Simulation summary

rhombohedral Ta2Mo3 (R-3m), neutral point defect V_Ta, 35-atom cell, Ta-rich
functional: HSE
remark: doubtful: it includes the strain energy of another functional's geometry
E_form: 5.4 eV

orthorhombic Mg2Cd2S3Se (Cmmm), neutral point defect V_Cd, 32-atom cell, from the pure elements
functional: r²SCAN
E_form: 3.1 eV